| Formula | Symmetry | Case | Method | Result | experiment |
|---|---|---|---|---|---|
| K₃InF₆ | P2₁/c, no. 14 | - | r²SCAN | crystallographic density Dx 3.26 g cm⁻³; formation energy with respect to competing phases -39 meV per atom; energy of cohesion 4.02 eV/atom | - |
| RbTe | P6̄2m, no. 189 | - | r2SCAN+rVV10 | crystallographic density Dx 3.79 g cm⁻³; formation energy with respect to competing phases 31 meV per atom; energy of cohesion 2.67 eV/atom | - |
| BaCa₃Cu | Cmcm, no. 63 | - | PBE | crystallographic density Dx 2.73 g cm⁻³; energy of cohesion 2.28 eV/atom; DOS at the Fermi level 0.84 per eV per atom | - |
| Be₆As₃P | Ia3̄, no. 206 | - | r²SCAN | crystallographic density Dx 3.56 g cm⁻³; energy of cohesion 3.66 eV/atom | - |
| RbAuCl₃ | C2/m, no. 12 | NM calculation | r2SCAN+rVV10 | crystallographic density Dx 4.60 g cm⁻³; energy of cohesion 2.97 eV/atom | - |
| Ac₂MnPdO₆ | Fm3̄m, no. 225 | - | HSE06 | crystallographic density Dx 9.28 g cm⁻³ | - |
| Lu2MnS4 | Fd-3m | - | r²SCAN | crystallographic density Dx 5.47 g cm⁻³; formation energy with respect to competing phases -5 meV per atom; energy of cohesion 5.37 eV/atom | density 5.44 g/cm³ (spinel) |
| β-NiUO₄ | - | - | r2SCAN+U | crystallographic density Dx 8.24 g cm⁻³; formation energy with respect to competing phases 10 meV per atom | - |
| Pb₁₀Si₆O₂₁Cl₂ | P6₃/m, no. 176 | - | r2SCAN+rVV10 | crystallographic density Dx 7.17 g cm⁻³; formation energy with respect to competing phases 12 meV per atom; energy of cohesion 5.30 eV/atom | - |
| K4I3Cl | Pm-3m | - | PBE | crystallographic density Dx 2.74 g cm⁻³; formation energy with respect to competing phases 31 meV per atom; energy of cohesion 2.70 eV/atom | - |
| HgAl2PoTe3 | Cm | - | r2SCAN+rVV10 | crystallographic density Dx 6.11 g cm⁻³; energy of cohesion 2.95 eV/atom | - |
| BaFe₂OS₂ | Pmmn, no. 59 | - | r²SCAN | crystallographic density Dx 4.43 g cm⁻³; formation energy with respect to competing phases 6 meV per atom; energy of cohesion 4.85 eV/atom | - |
| CaY₂As₂ | P4/mbm, no. 127 | - | PBE | crystallographic density Dx 4.96 g cm⁻³; energy of cohesion 4.42 eV/atom; DOS at the Fermi level 0.23 per eV per atom | - |
| YCu7O12 | Im-3 | - | r²SCAN | crystallographic density Dx 6.39 g cm⁻³; formation energy with respect to competing phases 24 meV per atom; energy of cohesion 4.31 eV/atom | - |
| ScFe6Sn6 | P6/mmm | - | r²SCAN | crystallographic density Dx 8.16 g cm⁻³; formation energy with respect to competing phases 51 meV per atom; energy of cohesion 4.03 eV/atom; DOS at the Fermi level 0.45 per eV per atom | - |
| LiMoP₂O₇ | C2, no. 5 | - | r2SCAN+U | crystallographic density Dx 3.69 g cm⁻³ | - |
| ScMn₂Ge₂ | I4/mmm, no. 139 | - | r²SCAN | crystallographic density Dx 6.00 g cm⁻³; energy of cohesion 4.09 eV/atom; DOS at the Fermi level 0.675 per eV per atom | - |
| AlTaO₄ | C2, no. 5 | - | PBE | crystallographic density Dx 6.42 g cm⁻³; formation energy with respect to competing phases 42 meV per atom; energy of cohesion 6.89 eV/atom | AlTaO4 (alumotantite, Pbcn): density 7.47 g/cm³ |
| Pd₃Pt₂Sb₂ | Ibam, no. 72 | - | r²SCAN | crystallographic density Dx 13.16 g cm⁻³; formation energy with respect to competing phases 27 meV per atom; energy of cohesion 4.48 eV/atom; DOS at the Fermi level 0.36 per eV per atom | - |
| Mn₂SeS | P6̄m2, no. 187 | - | r2SCAN+rVV10 | crystallographic density Dx 5.07 g cm⁻³; formation energy with respect to competing phases 13 meV per atom; energy of cohesion 4.18 eV/atom | - |
| Co₂O₃ | P1̄, no. 2 | - | r2SCAN+U | crystallographic density Dx 5.78 g cm⁻³; formation energy with respect to competing phases 137 meV per atom | Co2O3 (phase not stated): density 5.18 g/cm³ (given as specific gravity) |
| CsAlO2 | Fd-3m | - | PBE | crystallographic density Dx 4.61 g cm⁻³; formation energy with respect to competing phases -157 meV per atom; energy of cohesion 5.09 eV/atom | - |
| Pd₂BrCl₃ | P1, no. 1 | - | r2SCAN+rVV10 | crystallographic density Dx 4.61 g cm⁻³; energy of cohesion 2.98 eV/atom | - |
| KMoN₂F₄ | Cm, no. 8 | - | r2SCAN+U | crystallographic density Dx 3.14 g cm⁻³; formation energy with respect to competing phases 214 meV per atom | - |